{"compound": "Ir", "space_group": "Fm3̄m, no. 225", "system": "random substitution of iridium by platinum, N_defects/N_sites = 25.0/100, static ions, directional average", "method": "r²SCAN + Kubo-Greenwood on PBEsol geometries", "remark": "spin-orbit coupling, which is left out, would probably raise it", "electrical resistivity in the T → 0 limit [uOhm cm]": 13.4, "ρ_res/c (c = defect concentration) [μΩ cm per % of sites]": 0.54}
{"compound": "Rh", "space_group": "Fm3̄m, no. 225", "system": "random substitution of rhodium by chlorine, N_defects/N_sites = 2.9/100, static ions, directional average", "method": "LDA + Kubo-Greenwood on PBEsol geometries", "electrical resistivity in the T → 0 limit [uOhm cm]": 11.8, "ρ_res/c (c = defect concentration) [μΩ cm per % of sites]": 4.1}